First-principles data

(H + Br)/Si(111) at coverages θ_H = 2/3 and θ_Br = 1/3 was studied in HSE06 hybrid DFT, where its EA equals 4.42 eV. Within VASP (HSE06), ⅓ F + ⅓ NH2 + ⅓ OLi on diamond (111) at +3% strain is found to have an EA of -2.36 eV. Within our DFT code (r2SCAN), the Si face of 3C-SiC(111) with 2/3 ML of F and 1/3 ML of Br is found to have an EA of 5.81 eV.